We ran HSE06 hybrid DFT on Y3GaS2 (Immm) and found that its volume per atom is 22.6 Å³/atom.

We ran r2SCAN+rVV10 on Sc4Bi3Se (P4/mmm) and found that its volume per atom is 25.2 Å³/atom.

When ZnSe2 (P-42_1m) is calculated with r2SCAN+rVV10, the volume per atom is 24.1 Å³/atom.

We ran r2SCAN meta-GGA on ZnIn (Cmcm) and found that its volume per atom is 20.8 Å³/atom.